Compound	Symmetry	Theory	ΔHf [eV/atom]
cubic YbB6 (ytterbium hexaboride)	Pm-3m	DFT (r2SCAN)	-0.55